Computed values

## amorphous SiO$_2$ surface bearing 4.1 OH groups per nm², bis(N,N'-diisopropylacetamidinato)manganese adsorbed on a full inhibitor layer of (dimethylamino)trimethylsilane (bound by SiMe3(NMe2) + H* → SiC3H9* + C2H7N; 2.8 per nm²), surface cell area 1.45 nm²
transition-state theory on rev-vdW-DF2//r²SCAN+rVV10 results
remark: not checked against measurements; one patch of a glass that a learned potential made; the slab has a lower form; with estimated vibrations
lg(k$_{des}$/s⁻¹), molecular desorption, T = 150 °C: 12.3

## W (110), bare, MoF6 adsorbed on a full inhibitor layer of (dimethylamino)trimethylsilane (bound by SiMe3(NMe2) → SiC5H14N* + ½ H2; 2.0 per nm²), surface cell area 1.48 nm²
rev-vdW-DF2//r²SCAN+rVV10 results
remark: not checked against measurements
adsorption energy for molecular (undissociated) adsorption, negative if favorable: -1.82 eV

## hydroxyl-covered ($\bar{1}$11) face of monoclinic-phase HfO$_2$ with 2.3 singly coordinated and 2.3 bridging OH species per nm², reaction O-[C3H9Si]* + HfCl4 → O-HfCl3* + [C3H9Si]Cl at a full inhibitor layer of (dimethylamino)trimethylsilane (bound by SiMe3(NMe2) + H* → SiC3H9* + C2H7N; 3.1 per nm²), less one molecule per cell,, surface cell area 1.31 nm²
r²SCAN+rVV10 results
remark: the reference layer relaxed to a lower form
TS bond length of the reacting Si–Cl pair: 2.36 Å
TS bond length of the reacting Hf–O pair: 1.99 Å
TS bond length of the reacting Si–O pair: 2.17 Å
TS bond length of the reacting Hf–Cl pair: 2.63 Å

## bare Cu(111), reaction C5H7N2* + H2 → IMe + H* at a full inhibitor layer of 1,3-dimethylimidazol-2-ylidene (bound by IMe → C5H7N2* + ½ H2; 3.4 per nm²), 1.48 nm² cell
RPBE//r²SCAN+rVV10 results
remark: r2SCAN+rVV10 missed its lab check on layers' densities and losses; a higher saddle may lie on the way
activation energy E$_a$ referenced to the adsorbed state: 1.21 eV
transition-state energy relative to the separated reactants: 1.23 eV
largest E$_a$ from a path minimum: 0.83 eV

## clean (100) surface of TiN, reaction [C4H11O3Si]* + Mo(CO)6 → [C4H11O3Si]Mo(CO)5* + CO at a full inhibitor layer of butyltrihydroxysilane (bound by Si(nBu)(OH)3 → SiC4H11O3* + ½ H2; 5.6 per nm²), lateral cell area 1.78 nm², under 10 Pa of gas
transition-state theory on rev-vdW-DF2//r²SCAN+rVV10 results
remark: not checked against measurements; from a constrained structure, not a true saddle; the final products' energy is unknown; with estimated vibrations
log₁₀ of the net reaction rate per surface site (s⁻¹) at 150 °C, side reactions ignored: -79.7
log₁₀ of the net reaction rate per surface site (s⁻¹) at 250 °C, side reactions ignored: -64.9
log₁₀ of the net reaction rate per surface site (s⁻¹) at 350 °C, side reactions ignored: -54.7

## Ru (0001), bare, reaction RuO4 → RuO4* (between the inhibitors) at a full inhibitor layer of 1-octanethiol (bound by OctSH → C8H17S* + ½ H2; 5.7 per nm²), lateral cell area 1.57 nm², under 10 Pa of gas
transition-state theory on r²SCAN+rVV10 results
remark: not checked against measurements; from a constrained structure, not a true saddle; the adsorbed precursor is ionized, so this holds only at about one per cell; the inhibitors move aside, over an unknown barrier; the top may be a constrained point on the way into the layer; with estimated vibrations
log₁₀ of the Arrhenius prefactor for the surface reaction starting from the adsorbed state, in s⁻¹, at 250 °C: 12.1
log10 of the surface reaction rate constant relative to the adsorbed state, k in s⁻¹, T = 250 °C: 5.9

## Mo (110), bare, tricarbonyl(trimethylenemethane)ruthenium adsorbed on a full inhibitor layer of acetylacetone (enol) (bound by Hacac → C5H7O2* + ½ H2; 3.3 per nm²), less one molecule per cell,, lateral cell area 1.54 nm², under 10 Pa of gas
transition-state theory on optB88-vdW//r²SCAN+rVV10 results
remark: not checked against measurements; it binds more strongly between the inhibitors; rates may be too high at low temperature; with estimated vibrations
log10(θ) at adsorption-desorption equilibrium for the intact molecule, 250 °C, reactions ignored: -7.7

## amorphous Al$_2$O$_3$ surface bearing 7.2 OH groups per nm², reaction O-[C3H9Si]* + InCp → O-In* + [C3H9Si]C5H5 (InCp = (cyclopentadienyl)indium) at a full inhibitor layer of (dimethylamino)trimethylsilane (bound by SiMe3(NMe2) + H* → SiC3H9* + C2H7N; 2.7 per nm²), surface cell area 1.11 nm²
rev-vdW-DF2//r²SCAN+rVV10 results
remark: not checked against measurements; an unconfirmed saddle; one patch of a glass that a learned potential made; the slab has a lower form
transition-state energy relative to the separated reactants: 1.90 eV
activation energy E$_a$ referenced to the adsorbed state: 2.36 eV